First-principles data

crystal  space group  case  functional  remark  theoretical band-gap energy [eV]  measured
monoclinic ordered Ba0.75Sr0.25PdTe  C2, No. 5  -  revM11  -  5.09  -
orthorhombic selenium (Se)  Pnnm, No. 58  -  r²SCAN+D3(BJ)  -  1.21  Se (hexagonal, P3121): band gap = 1.74 eV (300 K, direct)
orthorhombic Na2MnS2  Ibam, No. 72  -  HISS  not the ground state  3.13  -
monoclinic PbSi6CGe6  Cm, No. 8  -  SCAN  -  0.00  -
Y3InS6  Cmc21  on the lattice of Bi3InS6  HSEsol  -  3.16  -
monoclinic In4MgS3  P2/c, No. 13  -  vdW-DF-cx  -  0.00  -
tetragonal LaNdBiO2  P4/mmm, No. 123  -  HSE  -  0.00  -
trigonal CoNi3Sn2  P-3m1, No. 164  -3.6% biaxial strain parallel to (0001)  HISS  -  0.00  -
Ir3Ag2Cu2  I4mm  -  TPSS  -  0.00  -
triclinic AgInP2SeS5  P1, No. 1  -  LDA  -  0.96  -
rhombohedral MgCd2Sn2S5  R-3m, No. 166  constrained to the MgCd2Sn2Se5 lattice  GGA-PBEsol  -  0.50  -
Hg3Zn2S5  R3m  +2% biaxial strain in the (11-20) plane, other dimensions held  LDA  -  0.00  -